Simulation summary

Al2PAsO8 (space group Cmmm), +1.2% shear strain between [001] and [100] by LDA → calculated E_g (direct) 1.868 eV
KLaTe2 (space group R3m) by PET-MAD-S 1.6 (machine-learned potential) → Voigt–Reuss–Hill shear modulus 13.87 GPa, E_Hill 35.01 GPa, elastic stiffness constant C11 46.61 GPa, elastic stiffness constant C12 15.45 GPa, elastic stiffness constant C13 13.51 GPa, elastic stiffness constant C33 42.99 GPa
Rb2AuCuSe2 (space group C2/m), uniaxial strain ∥ [001]: -2% by PBEsol → static relative permittivity 8.7
V2NbSb (space group Ama2) by r2SCAN → crystallographic density D_x 8.173 g/cm^3, nearest-neighbor distance averaged over all atoms 2.586 Å, a 5.037 Å, b-axis length 7.108 Å, cell parameter along the c axis 7.185 Å, mean distance d_avg of the 14 nearest atoms from the V site 2.934 Å
MgCdPt2In2 (space group P-4m2) by r2SCAN → density of electronic states g(E) within roughly 0.4 eV on either side of the Fermi level 0.408 states/eV per atom, max. Γ phonon freq. (computed cell) 237.1 cm⁻¹, alloy formation enthalpy from the F-43m parent compounds MgPtIn and CdPtIn -3.211 meV atom⁻¹
Cs2Na3LiF6 (space group C2) by HSE06+BSE → E_b^exc of the direct-exciton ground state 1.685 eV, lowest bright exciton energy 6.439 eV, refractive index n at 589 nm with electron-hole interaction 1.513
Al5Sb3Se3 (space group Pmm2) by r²SCAN-L → CBM effective mass 0.25 m₀
rhombohedral LaGaO3 (space group R-3c), +2.4% uniaxial strain along [1-100] by HSE06+BSE → refractive index n at 589 nm with electron-hole interaction 2.190